Simulation summary

Formula & Space group & Case & Functional & Remark & Result \\
\hline
As1 Cs1 Se2 & Pbca & cesium self-interstitial (Cs$_{\mathrm{i}}$) & HSE06 & further charges may be stable & transition level above valence band (+1/0) 1.35 eV; transition level below conduction band (+1/0) 0.65 eV \\
Ga$_{0.25}$Co$_{0.75}$Pt$_{3}$ & Pm$\bar{3}$m & random-alloy phase & r2SCAN & - & volume 15 Å³/atom \\
magnesium mercury selenide (MgHgSe$_{2}$) & P3m1 & mercury on the selenium site (Hg$_{\mathrm{Se}}$) & HSE06 & further charges may be stable & transition level above valence band (+2/0) 1.08 eV; transition level below conduction band (+2/0) 0.06 eV \\
La3 O3 Sb1 & C2/m & oxygen monovacancy (V$_{\mathrm{O}}$), most favourable growth environment for this defect, position 4i, (x, y, z) = (0.31, 0, 0.59) & r²SCAN with HSE06 band edges & - & formation energy with Fermi level in mid gap 0.85 eV \\
Cu$_{2}$CdSnTe$_{2.5}$S$_{1.5}$ & I$\bar{4}$2m & random-alloy phase & r²SCAN+rVV10 & - & formation energy -0.3 eV/atom \\
Gd$_{0.5}$Nb$_{0.5}$B$_{2}$ & P6/mmm & random-alloy phase & r2SCAN & - & mean nearest neighbour distances (Nb–B) 2.55 Å; mean nearest neighbour distances (Gd–B) 2.61 Å \\
Ba3 P6 Si4 & P2$_{1}$/m & carbon-for-phosphorus substitution (C$_{\mathrm{P}}$), 4f site at (0.29, 0.0, 0.18), at the chemical potential limit giving the lowest defect formation energy & r²SCAN with HSE06 band edges & - & formation energy with Fermi level in mid gap 2.60 eV \\
sulvanite-type Cu$_{3}$TaS$_{4}$ & - & copper self-interstitial (Cu$_{\mathrm{i}}$) & HSE06 & - & transition level above valence band (+1/0) 2.21 eV; transition level below conduction band (+1/0) 0.71 eV; transition level above valence band (0/-1) 2.75 eV; transition level below conduction band (0/-1) 0.17 eV \\
wurtzite GaN & P63mc & Ca on Ga's site next to interstitial F & HSE06 & Ca_Ga–F_i(+1) can rearrange into a lower defect; Ca_Ga–F_i can rearrange into a lower defect; another spin is within 0.1 eV & net spin moment (charge +1) 1 μB \\
calcium aluminum hafnium oxide (Ca$_{2}$Al$_{2}$Hf$_{2}$O$_{9}$) & Pbcn & oxygen monovacancy (V$_{\mathrm{O}}$), position 8d, fractional coordinates 0.01, 0.23, 0.93, growth limit with the lowest E$_{form}$ for this defect & r²SCAN with HSE06 band edges & further charges may be stable & formation energy with Fermi level in mid gap 0.36 eV \\
SiC & P3m1 & B on Si's site, site 1b at 1/3 2/3 0.2 & r²SCAN with HSE06 band edges & further charges may be stable & unpaired electrons (charge 0) 1; unpaired electrons (charge -1) 0.00 \\
dysprosium cobalt carbide (DyCoC) & P4$_{2}$/mmc & (101) surface, Dy-terminated, with CoC$_{2}$ beneath & r2SCAN & - & work function 2.7 eV \\
monoclinic HfO2 & P21/c & C on O's site next to interstitial Li & PBE0 & - & transition level above valence band (+1/0) 3.02 eV; transition level above valence band (0/-1) 3.22 eV \\
Y2Te3 & R-3m & Zr on Y's site & r²SCAN+rVV10 with HSE06 band edges & further charges may be stable & emission width at 300 K (hole capture at charge 0) 0.23 eV \\
MnRh$_{0.25}$Ir$_{0.75}$ & P4/mmm & random-alloy phase & r2SCAN & - & mean sizes of spin moments in atomic spheres (Mn) 3.47 μB \\
CaAgAs & P-62m & (11-20) surface, ending in Ag over 2 Ag & r2SCAN & - & work function 4.1 eV \\